Calculated properties

w-AlN, B incorporated on the Al sublattice paired with Si incorporated on the Al sublattice, charge +1, C1 symmetry, local vibrational mode: the 3rd highest of 4, mostly of atoms other than the defect's B and Si, in a phonon gap | HSE06 at r2SCAN's lattice (remark: its lab check passed, but had no case like this) | harmonic wavenumber: 600 cm-1